Simulation summary

PrNiGe2 (praseodymium nickel germanide) in #63; DFT-r2SCAN; temperature coefficient of resistance (TCR) at 300 K 0.36 % per K; volume resistivity at 77 K 4.0 uOhm cm; resistivity of a 8 nm nanowire along the most favorable of the three axes at 300 K 34 uOhm cm; 300 K current-weighted mean free path of conduction electrons 6.8 nm; transport relaxation time τtr (Drude model, 300 K) 10 fs; electronic thermal conductivity κe at 300 K estimated using the Wiedemann-Franz law 31 W m-1 K-1